First-principles data

Crystal & Case & Functional & sum of Mn atomic spin populations [electrons] & sum of O atomic spin populations [electrons] & sum of Sn atomic spin populations [electrons] \\
\hline
cassiterite (SnO2) & Mn-on-Sn substitution, +1 charge state, total spin 2, close to C2v & r²SCAN on HSE06 geometries & 2.82 & 1.18 & 0.00 \\